First-principles data

DFT-r2SCAN gives Hf4IrPt3 (Pmm2, no. 25) an elastic constant (C11) of 218 GPa, an elastic constant (C12) of 175 GPa, an elastic constant (C13) of 129 GPa, an elastic constant (C22) of 295 GPa, an elastic constant (C23) of 169 GPa and an elastic constant (C33) of 313 GPa.
DFT-r2SCAN gives Ba2Ca5Sr5 (C2/m, no. 12) an elastic constant (C46) of 0.1 GPa.
DFT-r2SCAN predicts that La5Sn4 (Pnma, no. 62) has an elastic constant (C11) of 90.2 GPa, an elastic constant (C12) of 21.3 GPa, an elastic constant (C13) of 31.7 GPa, an elastic constant (C22) of 88.6 GPa, an elastic constant (C23) of 27.6 GPa and an elastic constant (C33) of 96.5 GPa.
DFT-r2SCAN predicts that F4SrZn (P2_1/c, no. 14) has an elastic constant (C44) of 44.2 GPa, an elastic constant (C55) of 21.5 GPa, an elastic constant (C66) of 12.6 GPa, an elastic constant (C15) of -6.2 GPa, an elastic constant (C25) of -5.8 GPa and an elastic constant (C35) of -9.7 GPa.
DFT-r2SCAN predicts that VRu2Ir (P1) has an elastic constant (C11) of 564 GPa, an elastic constant (C12) of 214 GPa, an elastic constant (C13) of 186 GPa, an elastic constant (C22) of 542 GPa, an elastic constant (C23) of 191 GPa and an elastic constant (C33) of 554 GPa.
DFT-r2SCAN predicts that CaGe2NbO7 (C2, no. 5) has an elastic constant (C44) of 40.9 GPa, an elastic constant (C55) of 74.2 GPa, an elastic constant (C66) of 55.1 GPa, an elastic constant (C15) of -9.7 GPa, an elastic constant (C25) of 37.5 GPa and an elastic constant (C35) of 14.8 GPa.
DFT-r2SCAN gives Ba6IrAg (P-31c) an elastic constant (C11) of 21.4 GPa, an elastic constant (C12) of 7.4 GPa, an elastic constant (C13) of 5.6 GPa, an elastic constant (C33) of 24.9 GPa, an elastic constant (C44) of 4.9 GPa and an elastic constant (C15) of -2.2 GPa.
DFT-r2SCAN predicts that AgSi2Y2 (C2/m, no. 12) has an elastic constant (C46) of 4.5 GPa.